tetragonal Fe-Mn compound FeMn5 (space group P4/mmm, #123); DFT (PBEsol) (remark: doubtful); E_form: -0.01 eV/atom